DFT results

Calculations on orthorhombic nickel tellurite (#62) (temperature: 600) with r2SCAN+U yield a share of the heat-carrying phonons' scattering that is by four-phonon collisions at 600 K by the Boltzmann equation in r2SCAN+U of 8.9 % and a free path beyond which half of the heat is carried at 600 K by the Boltzmann equation in r2SCAN+U of 11.6 nm.